Calculated properties

crystal; symmetry; method; remark; result
Nb3NiSi3; C2/m; r²SCAN, from the optical spectrum; -; ħω_p (Drude) 2.84 eV
Zr8O3N; C2/m; r2SCAN; "without scattering by electrons; metallic, and in good metals electrons carry most of the heat; the lattice part leaves out scattering by electrons, so may be too high"; "r2SCAN-BTE κl ∥ a at 300 K 13.50 W m⁻¹ K⁻¹; κL along b at 300 K (r2SCAN, phonon BTE) 16.57 W m⁻¹ K⁻¹; c-axis lattice thermal conductivity at 300 K from the Boltzmann transport equation with r2SCAN 15.34 W m⁻¹ K⁻¹; average LTC at 300 K excluding isotope scattering, from r2SCAN Boltzmann transport calculations 16.21 W m⁻¹ K⁻¹; phonon thermal conductivity κph in the direction where it is highest, from the Boltzmann equation with r2SCAN at 300 K 16.57 W m⁻¹ K⁻¹"
NiSe7Ta2; C2/m; r²SCAN+rVV10; -; E_form -0.70 eV per atom
AgMg2AlTe4; I-42m; PBEsol, with HSE06's band energies; -; "acoustic-phonon share of the inverse hole mobility 1/μh (nearest 5%) 5 %; momentum relaxation time τm for holes 32 fs; hole mobility parallel to the c axis of a uniaxial crystal 95 cm2/V·s; hole mobility μh along the most favorable axis, calculated with full matrix elements 95 cm2/V·s; absolute value of the Seebeck coefficient S at p = 10¹⁸ cm⁻³ (p-type, same model) 430 μV K⁻¹; density of states effective mass m*d of holes from HSE06 bands 0.75 mₑ"
CuAl2-type NiTa2; -; r2SCAN; -; "shear modulus G 99 GPa; E-modulus 261 GPa"
MgGe(BO3)2; R-3; HSE06; -; theoretical smallest direct gap 6.75 eV
N8Ti3Tm5; R-3m; r2SCAN; -; r2SCAN electron-phonon resistivity at 300 K in the lowest-resistivity direction, including any SOC correction 26.56 μΩ cm
LaMgO6SrTa (110) surface; Pc; r²SCAN+rVV10; -; γ_surf 1.67 J m⁻²
ordered SrSe0.75S0.25; Pm-3m; r²SCAN+rVV10; -; "shear modulus G 32 GPa; E-modulus 79 GPa"
In4O11Y4; P1; r2SCAN; -; atomic volume 13.5 Å^3/atom
Mg2ZnTe3; Cc; r²SCAN, Reuss's bound at 300 K; -; BR (300 K, r2SCAN) 40.0 GPa
Hf3NZr; Pm; r2SCAN; -; "shear modulus G 80 GPa; E-modulus 200 GPa"
rutile SnO2; P42/mnm; TASK; -; theoretical difference between the minimum direct gap and the fundamental gap with the TASK functional 0.00 eV
Ag2BeSe4Si; I-4; r2SCAN; -; bulk modulus B0 62 GPa
BNbTi (101) surface; Cmcm; r2SCAN; -; γ_surf 2.55 J m⁻²
HfMn3; P3m1; r2SCAN; -; "CIELAB chroma 2; lightness L* 78; a* 1; CIE 1976 colour parameter b* 2; lowest plasma energy Ep over electric-field directions 0.74 eV; middle principal plasma frequency normalised by the highest 0.71"